1. Al2Ca2Se5 (P-3m1): PBEsol+D3(BJ) average electron effective mass 0.19 m_0
2. Hf2S5SeSn (P3m1), +3% biaxial strain in the (0001) plane: HSE06+D3 average electron effective mass 0.57 m_0